Calculated properties

Formula	Symmetry	System	Functional	Remark	Result
InAg₆SrBa	No. 156	-	OFR2	-	volume 23.3 Å³ per atom
Ga₄BP₅	No. 160	(112̄0) surface, thickness t = 3.7 Å	r2SCAN meta-GGA	-	ionization potential 5.76 eV
InRh₂Mn	No. 123	Sn-for-In substitution (SnIn), biaxial ε_∥ = -1% on (001), doping level 1/8	PBEsol+DMFT	-	largest lasting moment of a d shell in the paramagnet 3.924 μB; largest instantaneous moment of a d shell 4.035 μB
Bi₂ZnO₄	No. 12	-	BEEF-vdW	doubtful: it includes the strain energy of another functional's geometry	energy of formation -1.25 eV per atom
AlWO₄	No. 12	-	r2SCAN meta-GGA	-	computed band gap 1.41 eV
MgGeSb2	P3m1	(11-20) surface, 6.6 Å film	r2SCAN meta-GGA	-	mean distance to the nearest neighbour 2.652 Å; distance between the film's outermost nuclei 5.178 Å; shortest distance between two atoms 2.488 Å
La3YO6	P-6m2	neutral O vacancy, 30-atom cell, from the pure elements	r2SCAN meta-GGA	-	defect formation energy 6.15 eV
Pt₅Co	No. 65	(010) surface, thickness t = 11.6 Å	HSE06 hybrid DFT	doubtful: it includes the strain energy of another functional's geometry	surface energy 1.94 J/m²
Bi₂SnBa₂	No. 127	(100) surface, thickness t = 8.4 Å	r2SCAN meta-GGA	-	mean distance to the nearest neighbour 3.280 Å; distance between the film's outermost nuclei 6.753 Å; shortest distance between two atoms 3.018 Å
AgLuCs₂Cl₆	No. 225	neutral Cs antisite on the Ag site (CsAg), 40-atom cell, chemical potentials of the pure elements	r2SCAN meta-GGA	-	defect formation energy -1.61 eV
BiNi	No. 63	-	r2SCAN meta-GGA	-	lattice constant a 3.729 Å; lattice constant b 10.01 Å; lattice constant c 4.003 Å; density 11.90 g/cm³; mean distance to the nearest neighbour 2.661 Å; shortest distance between two atoms 2.515 Å
HgRb₂GeSe₄	No. 82	(100) surface, thickness t = 7.7 Å	r2SCAN meta-GGA	-	electron affinity 3.61 eV
V5S8	C2/m	-	PBEsol+DMFT	-	largest lasting moment of a d shell in the paramagnet 2.094 μB; largest instantaneous moment of a d shell 2.482 μB; mass enhancement of the quasiparticles 2.354
K2VBr6	C2/m	(001) surface, 11.8 Å film	HSE06 hybrid DFT	-	electron affinity 5.01 eV
fluorite-type Sn₂Pt	-	(311) surface, thickness t = 9.7 Å	r2SCAN+rVV10	-	surface energy 0.97 J/m²
NiTa	No. 123	neutral B interstitial defect (Bᵢ), 32 atoms per supercell	r2SCAN meta-GGA	-	density of states within about 0.4 eV of the Fermi level 0.847 states/eV per atom